Computed values

Task: estimate the r2SCAN result for the (001) surface plane of N3 Ti2 V1 [I4/mmm, No. 139] (12.5 Å thick layer).
Answer: calculated energy gap 0.00 eV

Q: What does PBEsol give for the (10-10) surface plane of Se1 Sn3 Te2 [P-3m1, No. 164] (3.8 Å thick layer)?
A: The E_vac − E_F is 4.31 eV.

Task: estimate the optB86b-vdW result for the (010) surface plane of ordered W0.5Mo0.5InAs [C2/m, No. 12] (8.3 Å thick layer) (remark: doubtful: it includes the strain energy of another functional's geometry).
Answer: γ_surf 1.07 J/m2

Task: estimate the PBE0@PBE result for Ge1 Si5 [Cmc2_1, No. 36].
Answer: calculated largest gap near E_F 1.559 eV and calculated HOMO-LUMO energy gap ΔE_HL 1.559 eV